{"formula": "dehydrated a-SiO2 (1.4 free OH nm⁻², strained and exposed Si)", "case": "reaction Ru(tmm)(CO)3 → Ru(tmm)(CO)2* + CO (Ru(tmm)(CO)3 = tricarbonyl(trimethylenemethane)ruthenium), surface cell area 1.45 nm²", "xc": "optB88-vdW//r2SCAN+rVV10", "remark": "r2SCAN+rVV10 missed its lab check on barriers; a lower path may exist; one patch of a glass that a learned potential made; the slab has a lower form", "activation barrier (from the adsorbed state) [eV]": 1.87, "transition-state energy (relative to the separated reactants) [eV]": 0.98}
{"formula": "Si(001)-(2×1) with all other surface sites capped by H", "case": "reaction AsH2* + H* → AsH* + H2(g) (elimination from an adsorbed fragment; the group's H leaves with the other site's H) at neighbouring atoms of two dimers in one row (Si-AsH2 and Si-H), 2.36 nm² supercell", "xc": "RPBE//r2SCAN+rVV10", "remark": "not checked against measurements; a spin crossing wasn't calculated; its electronic state is in doubt; the saddle may be that of another motion", "activation barrier [eV]": 1.96, "overall barrier (largest rise from any state to a later one, desorption included) [eV]": 1.96}